formula, case, method, remark, result
"CoSi2 atomic layer deposition (thermal, dose order CoCp(CO)2, SiH3Cl, starting surface Co/Si-terminated CoSi2(110))", "doses: 10 Pa for 2 s then 100 Pa for 10 s, with 5 s purges", a mean-field microkinetic model on RPBE//rev-vdW-DF2 (worse than guessing on published processes), "this model missed its lab check; the precursor already loosens a ligand as it lands; the model has no sink for the precursor's carbon, so any that stays limits growth; saturation is unsure, as dense layers rebuild the surface; no growth of CoSi2, with solid C favoured; that may be false, as this functional puts deposition too far uphill", net Co loading per cycle at T = 100 °C 0.00 atoms/nm²; net Si loading per cycle at T = 100 °C 0.00 atoms/nm²; net Co loading per cycle at T = 200 °C 0.00 atoms/nm²; net Si loading per cycle at T = 200 °C 0.00 atoms/nm²; net Co loading per cycle at T = 300 °C 0.00 atoms/nm²; net Si loading per cycle at T = 300 °C 0.0079 atoms/nm²
"thermal ALD of Co on Co(0001) from Co(tmeda)Cl2, then AlH3(N(CH3)3)", "doses: 10 Pa for 2 s then 100 Pa for 10 s, with 5 s purges, tmeda: tetramethylethylenediamine", a mean-field microkinetic model on RPBE//rev-vdW-DF2 (worse than guessing on published processes), "this model missed its lab check; the model has no sink for the precursor's carbon, so any that stays limits growth; some by-products' volatility is assumed; saturation is unsure, as dense layers rebuild the surface; unlimited, CVD-like growth from an endless supply of gas, off the film's composition; the co-reactant alone keeps depositing its own metal", net Co loading per cycle at T = 400 °C 38 atoms/nm²